formula	case	theory	first-shell O bond distance (max.) [angstrom]	volume change [%]
sinoite (disilicon dinitride oxide)	at 8 gigapascals	DFT-PBEsol	1.625	-7.283